Within HSE06, a (11-20) slab of CuNiIrBa [R3m, #160] (6.3 Å thick) is found to have an electronic density of states near the Fermi level (within about 0.2 eV) of 0.431 states/eV per atom.